When rubidium ruthenate in Pnma is calculated with r2SCAN meta-GGA, the n(Rb 4p) per atom summed over filled states is 6.0, the Rb 4p-band center vs. VBM (occupied states) is -10.54 eV, the n(Ru 4d) per atom summed over filled states is 5.5, the Ru 4d-band center vs. VBM (occupied states) is -5.74 eV, the n(O 2p) per atom summed over filled states is 4.8 and the O 2p-band center vs. VBM (occupied states) is -3.72 eV.
When LaCeMg2Hg4 in R-3m is calculated with r2SCAN meta-GGA, the n(Ce 4f) per atom summed over filled states is 1.2, the Ce 4f-band center vs. EF (occupied states) is -0.59 eV, the n(Hg 5d) per atom summed over filled states is 9.9 and the Hg 5d-band center vs. EF (occupied states) is -7.77 eV.
When EuWF6 in C2/m is calculated with r2SCAN+U, the n(Eu 5d) per atom summed over filled states is 0.7, the Eu 5d-band center vs. EF (occupied states) is -6.75 eV, the n(Eu 4f) per atom summed over filled states is 6.6, the Eu 4f-band center vs. EF (occupied states) is -0.51 eV, the n(W 5d) per atom summed over filled states is 3.5 and the W 5d-band center vs. EF (occupied states) is -4.61 eV.
When RhPdGa in I4mm is calculated with r2SCAN meta-GGA, the n(Rh 4d) per atom summed over filled states is 8.4, the Rh 4d-band center vs. EF (occupied states) is -2.20 eV, the n(Pd 4d) per atom summed over filled states is 9.3, the Pd 4d-band center vs. EF (occupied states) is -3.11 eV, the n(Ga 4s) per atom summed over filled states is 1.0 and the Ga 4s-band center vs. EF (occupied states) is -7.55 eV.